First-principles data

Pd8SSe (P-4) by r2SCAN meta-GGA → density 10.38 g/cm^3, average nearest-neighbor distance 2.410 angstrom, length of lattice vector a 5.216 angstrom, cell parameter along the c axis 5.660 angstrom, average distance between Se and its 8 nearest neighbours 2.498 angstrom, average distance between S and its 8 nearest neighbours 2.409 angstrom
willemite-type zinc orthogermanate by r2SCAN meta-GGA → density 4.777 g/cm^3, average nearest-neighbor distance 1.807 angstrom, length of lattice vector a 14.25 angstrom, cell parameter along the c axis 9.515 angstrom, average distance between Ge and its 4 nearest neighbours 1.756 angstrom; vs experiment: density = 4.823 g/cm³ (R-3), a = 14.233, c = 9.526 Å (undoped, XRD Rietveld refinement)
NiPd5Si3 (Amm2) by r2SCAN meta-GGA → density 9.110 g/cm^3, average nearest-neighbor distance 2.428 angstrom, length of lattice vector a 3.370 angstrom, lattice constant b 11.26 angstrom, cell parameter along the c axis 6.488 angstrom, average distance between Pd and its 4 nearest neighbours 2.491 angstrom
Bi4Cd3Cu4Sn (P-43m) by DFT (PBEsol) → density 9.526 g/cm^3, average nearest-neighbor distance 2.792 angstrom, length of lattice vector a 6.459 angstrom, average distance between Sn and its 4 nearest neighbours 2.783 angstrom, average distance between Cd and its 4 nearest neighbours 2.802 angstrom
AgCu3In4Mg4Zr4 (P-43m) by r2SCAN meta-GGA → density 6.538 g/cm^3, average nearest-neighbor distance 2.908 angstrom, length of lattice vector a 6.767 angstrom, average distance between Zr and its 14 nearest neighbours 3.125 angstrom
Cr2KO8RbSr (R3m) by HSE06 hybrid DFT → density 3.583 g/cm^3, average nearest-neighbor distance 1.864 angstrom, length of lattice vector a 5.745 angstrom, cell parameter along the c axis 21.61 angstrom, average distance between K and its 10 nearest neighbours 2.978 angstrom, average distance between Rb and its 10 nearest neighbours 2.982 angstrom
FeNb2S6 (Cm) by HSE06+D3 → density 4.433 g/cm^3, average nearest-neighbor distance 2.324 angstrom, length of lattice vector a 5.525 angstrom, lattice constant b 9.569 angstrom, cell parameter along the c axis 6.416 angstrom, interaxial angle β in the conventional cell 106.5 deg
Ga3InO8Sr2 (R-3m) by HSE06 hybrid DFT → density 5.683 g/cm^3, average nearest-neighbor distance 2.084 angstrom, length of lattice vector a 6.293 angstrom, cell parameter along the c axis 16.03 angstrom, average distance between In and its 6 nearest neighbours 2.191 angstrom, average distance between Ga and its 6 nearest neighbours 2.046 angstrom
CaO6Pb2Ru (P2_1/c) by r2SCAN meta-GGA → density 7.888 g/cm^3, average nearest-neighbor distance 2.065 angstrom, length of lattice vector a 5.675 angstrom, lattice constant b 5.917 angstrom, cell parameter along the c axis 9.916 angstrom, interaxial angle β in the conventional cell 124.5 deg
Ag2CaLa2SrTe6 (Pm) by r2SCAN meta-GGA → density 5.826 g/cm^3, average nearest-neighbor distance 3.041 angstrom, length of lattice vector a 9.235 angstrom, lattice constant b 4.409 angstrom, cell parameter along the c axis 9.925 angstrom, interaxial angle β in the conventional cell 102.0 deg
O4SnZr (I4_1md) by HSE06 hybrid DFT → density 6.088 g/cm^3, average nearest-neighbor distance 2.069 angstrom, length of lattice vector a 6.800 angstrom, cell parameter along the c axis 6.463 angstrom, average distance between Sn and its 6 nearest neighbours 2.072 angstrom, average distance between Zr and its 6 nearest neighbours 2.097 angstrom
C4GeSi2Sn (I-4) by r2SCAN meta-GGA → density 5.125 g/cm^3, average nearest-neighbor distance 1.937 angstrom, length of lattice vector a 4.587 angstrom, cell parameter along the c axis 9.101 angstrom, average distance between Ge and its 4 nearest neighbours 2.010 angstrom, average distance between C and its 4 nearest neighbours 1.987 angstrom
Co3Ge2Ru3Si (P-62m) by r2SCAN meta-GGA → density 9.346 g/cm^3, average nearest-neighbor distance 2.463 angstrom, length of lattice vector a 6.772 angstrom, cell parameter along the c axis 2.923 angstrom, average distance between Ru and its 12 nearest neighbours 2.663 angstrom, average distance between Co and its 12 nearest neighbours 2.683 angstrom
Nb3VCr2Co2 (I4mm) by r2SCAN meta-GGA (remark: doubtful: a missing or small moment may come from starting with too little spin, or none) → density 8.322 g/cm^3, average nearest-neighbor distance 2.581 angstrom, length of lattice vector a 4.300 angstrom, cell parameter along the c axis 11.90 angstrom, average distance between V and its 14 nearest neighbours 2.771 angstrom, average distance between Nb and its 14 nearest neighbours 2.795 angstrom
Mn2FePtNi4Pd4 (P1) by r2SCAN meta-GGA → density 10.69 g/cm^3, average nearest-neighbor distance 2.580 angstrom, length of lattice vector a 5.314 angstrom, lattice constant b 5.332 angstrom, cell parameter along the c axis 6.458 angstrom, average distance between Ni and its 12 nearest neighbours 2.641 angstrom
Co2Pt3Mn4 (C2/m) by DFT (PBEsol) → density 13.13 g/cm^3, average nearest-neighbor distance 2.468 angstrom, length of lattice vector a 10.84 angstrom, lattice constant b 3.784 angstrom, cell parameter along the c axis 5.923 angstrom, interaxial angle β in the conventional cell 106.0 deg
Au3BiSbSn (Cmcm) by r2SCAN meta-GGA → density 11.98 g/cm^3, average nearest-neighbor distance 2.839 angstrom, length of lattice vector a 5.754 angstrom, lattice constant b 17.41 angstrom, cell parameter along the c axis 5.758 angstrom, average distance between Sb and its 6 nearest neighbours 2.869 angstrom
Ag6Mn2Pd3 (C2/m) by DFT (PBEsol) → density 10.44 g/cm^3, average nearest-neighbor distance 2.766 angstrom, length of lattice vector a 8.823 angstrom, lattice constant b 3.964 angstrom, cell parameter along the c axis 10.20 angstrom, interaxial angle β in the conventional cell 106.1 deg
HfLiN3Zr (C2/m) by r2SCAN meta-GGA → density 7.571 g/cm^3, average nearest-neighbor distance 2.172 angstrom, length of lattice vector a 16.43 angstrom, lattice constant b 3.228 angstrom, cell parameter along the c axis 5.600 angstrom, interaxial angle β in the conventional cell 109.7 deg
O12ReU3 (Im-3m) by DFT (PBEsol) → density 6.820 g/cm^3, average nearest-neighbor distance 1.969 angstrom, length of lattice vector a 8.102 angstrom, average distance between U and its 6 nearest neighbours 2.069 angstrom, average distance between Re and its 6 nearest neighbours 1.895 angstrom
CdPb4S4Te (Immm) by HSE06 hybrid DFT → density 7.437 g/cm^3, average nearest-neighbor distance 2.939 angstrom, length of lattice vector a 4.246 angstrom, lattice constant b 5.957 angstrom, cell parameter along the c axis 21.14 angstrom, average distance between Te and its 6 nearest neighbours 3.086 angstrom
Cs2H6Pd (Fm-3m) by HSE06 hybrid DFT → density 3.399 g/cm^3, average nearest-neighbor distance 1.988 angstrom, length of lattice vector a 9.042 angstrom, average distance between Cs and its 12 nearest neighbours 3.259 angstrom
Be2Zn5Hg3Te10 (Pm) by r2SCAN meta-GGA → density 6.293 g/cm^3, average nearest-neighbor distance 2.614 angstrom, length of lattice vector a 7.553 angstrom, lattice constant b 4.356 angstrom, cell parameter along the c axis 18.01 angstrom, interaxial angle β in the conventional cell 98.18 deg
Ge4HfIr2Ni4Ti (I4mm) by r2SCAN meta-GGA → density 11.32 g/cm^3, average nearest-neighbor distance 2.401 angstrom, length of lattice vector a 5.186 angstrom, cell parameter along the c axis 12.39 angstrom, average distance between Ti and its 9 nearest neighbours 2.707 angstrom, average distance between Hf and its 9 nearest neighbours 2.756 angstrom